| formula | symmetry | case | method | result |
|---|---|---|---|---|
| NbRe | Cmmm | - | MS2 | near-Fermi-level density of states (DOS, window half-width ≈ 0.2 eV) 0.555 states/eV per atom; Fermi velocity averaged over the Fermi surface 7.231 10⁵ m/s |
| Sn2 V1 | #181 | - | vdW-DF2 | near-Fermi-level density of states (DOS, window half-width ≈ 0.2 eV) 0.787 states/eV per atom; spin polarisation near the Fermi level 23.21 %; largest local spin magnetic moment μ_spin 0.381 μB |
| InBi2 | P6/mmm | +1.6% uniaxial strain along [1-100], other dimensions held | SCAN | near-Fermi-level density of states (DOS, window half-width ≈ 0.2 eV) 0.501 states/eV per atom |
| Ga2 La3 Ru1 Zn3 | #189 | - | DFT-PBEsol | near-Fermi-level density of states (DOS, window half-width ≈ 0.2 eV) 0.870 states/eV per atom; Hill-averaged shear modulus G_H 29.73 GPa; Young's modulus (Voigt–Reuss–Hill average) 77.09 GPa; single-crystal elastic constant C11 81.80 GPa; single-crystal elastic constant C12 44.36 GPa; single-crystal elastic constant C13 51.98 GPa |
| Mo1 N4 Ru2 V1 | #156 | - | DFT-r2SCAN | near-Fermi-level density of states (DOS, window half-width ≈ 0.2 eV) 0.639 states/eV per atom |
| PdNb2Te6 | C2/m | - | r²SCAN+rVV10 | near-Fermi-level density of states (DOS, window half-width ≈ 0.2 eV) 0.274 states/eV per atom |
| Co3 Pd1 | #187 | spins ferromagnetic | HSEsol | near-Fermi-level density of states (DOS, window half-width ≈ 0.2 eV) 0.315 states/eV per atom; spin polarisation near the Fermi level -39.52 %; largest local spin magnetic moment μ_spin 1.930 μB |
| CoPtPd2 | I-4m2 | on the lattice of CoPtNi2 | DFT-PBEsol | near-Fermi-level density of states (DOS, window half-width ≈ 0.2 eV) 1.014 states/eV per atom; Fermi velocity averaged over the Fermi surface 3.637 10⁵ m/s; spin polarisation near the Fermi level -16.58 %; largest local spin magnetic moment μ_spin 1.767 μB |
| Ga2 Hf3 | #127 | +3% biaxial strain in the (001) plane | DFT-r2SCAN | near-Fermi-level density of states (DOS, window half-width ≈ 0.2 eV) 0.866 states/eV per atom; ⟨σ_∥⟩ (tension positive) 2.175 GPa |
| Mo1 Nb3 Ru2 | #123 | -2% biaxial strain in the (001) plane | BEEF-vdW | near-Fermi-level density of states (DOS, window half-width ≈ 0.2 eV) 0.860 states/eV per atom; ⟨σ_∥⟩ (tension positive) -6.816 GPa |
| L10 AuCu | P4/mmm | - | DFT-PBEsol | near-Fermi-level density of states (DOS, window half-width ≈ 0.2 eV) 0.292 states/eV per atom |
| Pt1 Rh6 | #12 | - | r²SCAN+rVV10 | near-Fermi-level density of states (DOS, window half-width ≈ 0.2 eV) 1.320 states/eV per atom |
| Co2Cu3In5 | P3m1 | - | DFT-r2SCAN | near-Fermi-level density of states (DOS, window half-width ≈ 0.2 eV) 0.506 states/eV per atom; spin polarisation near the Fermi level -32.30 %; largest local spin magnetic moment μ_spin 1.604 μB |
| Gd1 Mn2 Si2 | #139 | +0.8% biaxial strain in the (001) plane | DFT-r2SCAN | near-Fermi-level density of states (DOS, window half-width ≈ 0.2 eV) 0.635 states/eV per atom; spin polarisation near the Fermi level -28.04 %; largest local spin magnetic moment μ_spin 6.776 μB; E_strain 1.625 meV per atom; ⟨σ_∥⟩ (tension positive) 2.061 GPa |
| Ta5 Ti2 | #166 | +2% uniaxial strain along [11-20] | r²SCAN-L | near-Fermi-level density of states (DOS, window half-width ≈ 0.2 eV) 1.685 states/eV per atom |
| Ba1 F2 Mg1 | #166 | - | DFT (LDA) | near-Fermi-level density of states (DOS, window half-width ≈ 0.2 eV) 0.140 states/eV per atom; Hill-averaged shear modulus G_H 18.14 GPa; Young's modulus (Voigt–Reuss–Hill average) 49.21 GPa; single-crystal elastic constant C11 88.85 GPa; single-crystal elastic constant C12 51.38 GPa; single-crystal elastic constant C13 40.63 GPa |